Calculated properties

| compound | symmetry | functional | remark | net spin moment [Bohr magnetons per atom] |
|---|---|---|---|---|
| Li4Ca3F10 | No. 71 | r2SCAN | - | 0.0 |
| CoZr4N4 | No. 63 | r2SCAN | the magnetic order is undecided | 0.1 |
| LiLa3Sb2Te3 | No. 193 | PBE | - | 0.0 |
| ErCo2B2 | No. 139 | PBE | 4f moments left out | 0.0 |
| KMgVO4 | No. 148 | r2SCAN | - | 0.0 |
| AcNi2Sn2 | No. 129 | r2SCAN | - | 0.0 |
| AgO | No. 84 | r2SCAN | - | 0.0 |
| GaTaCl6 | No. 146 | r2SCAN+rVV10 | - | 0.0 |
| ZrCoB4 | No. 65 | r2SCAN | - | 0.0 |
| Zr3V3Si2B | No. 189 | r2SCAN | - | 0.0 |
| Rb2RaMgBr6 | No. 225 | r2SCAN+rVV10 | - | 0.0 |
| Rb2NaBiF6 | No. 225 | r2SCAN+rVV10 | - | 0.0 |